Calculations on CdTh5Se4 in I4/m with r2SCAN+rVV10, harmonic yield a softest optical mode frequency at the Γ point (r2SCAN, negative for an unstable mode) of 35 cm^-1, a highest q = 0 phonon frequency from the analytic part of the r2SCAN dynamical matrix of 182 cm^-1, a lowest wavenumber of the cell-doubling phonons calculated with r2SCAN (negative if imaginary) of 19 cm^-1, a phonon ω_min (r2SCAN, negative if imaginary, else 0) of 0 cm^-1, an ω_max (r2SCAN) of 182 cm^-1 and a mean phonon wavenumber at the r²SCAN level of 117 cm^-1.